[r2SCAN+U] orthorhombic TlCaCrF6 (space group Imma): site-projected magnetic moment of Cr = 2.39 μ_B
[r2SCAN+rVV10] CuAl(SO4)2Cl·14H2O (space group P-1): site-projected magnetic moment of Cu = 0.76 μ_B
[DFT (r2SCAN)] HfCo4Ni (space group F-43m): site-projected magnetic moment of Hf = -0.32 μ_B, site-projected magnetic moment of Co = 1.76 μ_B, site-projected magnetic moment of Ni = 0.61 μ_B
[r2SCAN+U] trigonal Ac3Ni2GaO9 (space group P-3m1): site-projected magnetic moment of Ni = 1.21 μ_B